DFT results

| Compound | System | Theory | E_vac − EF [eV] |
|---|---|---|---|
| PdAuSn₆Sb₂ | (100)-cut slab, about 12 Å thick (on the ordered crystal's own axes), with Bi for the outermost Sn | HSE06 | 4.14 |